Calculated properties

Formula & Space group & Theory & Remark & Formation energy [eV/atom] \\
\hline
Mg2SnGeO6 & R3 & PBE+D3(BJ) & - & -2.1 \\
LiAgTe & F-43m & MACE-MPA-0 (machine-learned potential) & - & -0.6 \\
CoRu2Si6 & Immm & DFT-LDA & doubtful: it includes the strain energy of another functional's geometry & -0.5 \\
Y3Sc4N7 & R3m & optB88-vdW & doubtful: it includes the strain energy of another functional's geometry & -2.1 \\